1. bare low-quartz SiO2(0001), reconstructed with surface siloxane bridges, plus 0.7 added HCl per nm², recoil ejection of Cl from the surface, outermost Cl coordinated to 1 Si of the surface, kicked straight out along the normal, lateral cell area 1.44 nm², 0 K: r²SCAN molecular dynamics (remark: not checked against measurements) estimated final outward KE of ejected Cl following a recoil of 6.191 eV 0.27 eV, estimated final outward KE of ejected Cl following a recoil of 7.317 eV 1.57 eV